First-principles data

crystal, system, functional, remark, result
gaseous Si(OH)3(OEt), name: ethoxytrihydroxysilane, binary-encounter-Bethe (BEB) theory on G0W0 levels//ωB97X-D3(BJ), not checked against measurements, total electron impact ionisation cross-section at 12 eV 0.0960 Å²; total electron impact ionisation cross-section at 15 eV 1.20 Å²; total electron impact ionisation cross-section at 20 eV 4.31 Å²; total electron impact ionisation cross-section at 30 eV 9.40 Å²; total electron impact ionisation cross-section at 50 eV 14.2 Å²; total electron impact ionisation cross-section at 70 eV 15.6 Å²
SiH3CH3 adsorbed on Ni-terminated δ-Ni2Si(100) (axes b < a < c) precovered with 22.9 Ni per nm², 1.05 nm² cell, r2SCAN+rVV10//rev-vdW-DF2, the same calculation in rev-vdW-DF2 missed its lab check on clean surfaces; may include the slab's own magnetism; an adsorbed state may be short-lived; it may split as it lands, "adsorption energy, with more negative values meaning stronger binding -1.84 eV; ΔE_ads relative to the clean surface (positive = weaker adsorption) 0.26 eV"